Computed values

formula	space group	case	method	remark	result
ZrSn$_2$S$_3$Se$_3$	Cm, monoclinic	-	GLLB-SC	-	m$_h$* (harmonic average over directions) 0.459 m_e
Hf$_3$GeO$_8$	C2/m, monoclinic	-	vdW-DF2	-	m$_h$* (harmonic average over directions) 1.994 m_e
zincblende hafnium carbide	-	+3% uniaxial strain along [001], other dimensions held	GGA-PBEsol	doubtful: the gap is so narrow that the bands may be inverted	m$_h$* (harmonic average over directions) 0.758 m_e
Nb2O5	Cmmm	+2% uniaxial strain along [001]	r²SCAN	-	m$_h$* (harmonic average over directions) 2.110 m_e; strain energy per atom 10.83 meV per atom; uniaxial stress (tension positive) 12.32 GPa
GaNbC2	P63mc	-	GGA-PBE	doubtful: the gap is so narrow that the bands may be inverted	m$_h$* (harmonic average over directions) 0.756 m_e
ordered Mg$_{0.25}$Zn$_{0.75}$O	P3m1, trigonal	at 9 GPa	GGA-PBEsol	-	m$_h$* (harmonic average over directions) 0.730 m_e
Pb$_2$SnTiO$_6$	Pmm2, orthorhombic	-1.6% biaxial strain in the (001) plane	GGA-PBE	doubtful	m$_h$* (harmonic average over directions) 0.691 m_e
Pb$_2$SbBr	P3m1, trigonal	+1.5% biaxial strain in the (0001) plane	r²SCAN	doubtful	m$_h$* (harmonic average over directions) 0.908 m_e